Calculations on neutral lithium in an interstitial position in hexagonal Ge2Bi2Te5 in P-3m1, #164 (36 atoms per supercell, pure elements as reference) with r2SCAN+rVV10 yield a formation energy of -0.95 eV. Calculations on a neutral silicon self-interstitial in silicon phosphide in P-3m1, #164 (36-site supercell, μ_P at the P-rich limit) with optB88-vdW (remark: doubtful: it includes the strain energy of another functional's geometry) yield a formation energy of 3.05 eV. Calculations on a neutral chlorine antisite on the manganese site in MnTl2Cl2Br4 in I4/mmm, #139 (36 atoms per supercell, pure elements as reference) with SevenNet-l3i5 (machine-learned potential) (remark: doubtful: the cell's symmetry or starting geometry may have kept it from a lower structure) yield a formation energy of 5.49 eV. With r2SCAN+D3(BJ)-ATM, we obtain for neutral helium in an interstitial position in RhPdSe3 in R-3, #148 (30 atoms per supercell, pure elements as reference) a formation energy of 0.90 eV. With MACE-MPA-0 (machine-learned potential), we obtain for a neutral cadmium monovacancy in ordered CdSnP0.5Sb1.5 in C2, #5 (32 atoms per supercell, pure elements as reference) a formation energy of 1.01 eV. Calculations on a neutral oxygen monovacancy in CdKCO3F in P-6c2, #188 (42 atoms per supercell, pure elements as reference) with r2SCAN+rVV10 yield a formation energy of 4.29 eV. With HSE06 hybrid DFT, we obtain for a neutral hafnium monovacancy (15-fold site) in InHf3N in Cmcm, #63 (30 atoms per supercell, pure elements as reference) (remark: doubtful: it includes the strain energy of another functional's geometry) a formation energy of 3.07 eV. With PET-OMat-S (machine-learned potential), we obtain for a neutral indium monovacancy (site 1 of 2) in ordered In0.625Ga0.375Te in I4/mmm, #139 (32 atoms per supercell, pure elements as reference) a formation energy of 0.64 eV. With HSE06 hybrid DFT, we obtain for a neutral rhodium antisite on the magnesium site in AlRh2Mg in P4/mmm, #123 (32 atoms per supercell, pure elements as reference) (remark: doubtful: it includes the strain energy of another functional's geometry) a formation energy of 2.02 eV. With N12, we obtain for a neutral scandium monovacancy (8-fold site) in Cu2HfSc3 in P4/mmm, #123 (24 atoms per supercell, pure elements as reference) (remark: doubtful: it includes the strain energy of another functional's geometry) a formation energy of 2.56 eV. Calculations on a neutral oxygen monovacancy (site 3 of 3) in Ti2ZrO6 in C2, #5 (36 atoms per supercell, pure elements as reference) with HSE06 hybrid DFT (remark: doubtful: it includes the strain energy of another functional's geometry) yield a formation energy of 6.11 eV. With r2SCAN meta-GGA, we obtain for a neutral selenium monovacancy (site 3 of 3) in Cd5PbS3Se3 in Cm, #8 (36 atoms per supercell, pure elements as reference) a formation energy of 2.62 eV. With r2SCAN meta-GGA, we obtain for a neutral cobalt antisite on the aluminum site (next to 2 Al, 5 Co and 3 Cu) in Al3Cu2Co2 in Cm, #8 (35 atoms per supercell, pure elements as reference) a formation energy of 0.46 eV. Calculations on a neutral germanium antisite on the sulfur site (site 1 of 2) in La4GeAsS2 in P2/m, #10 (32 atoms per supercell, pure elements as reference) with SevenNet-0 (machine-learned potential) yield a formation energy of 2.88 eV. With r2SCAN meta-GGA, we obtain for a neutral Sn vacancy (site 2 of 2) in SnSi3C2Ge2 in P3m1 (48-atom cell, from the pure elements) a formation energy of 1.08 eV. With r2SCAN meta-GGA, we obtain for a neutral tin antisite on the niobium site in SnNiNb in P63/mmc, #194 (36 atoms per supercell, pure elements as reference) a formation energy of 1.03 eV.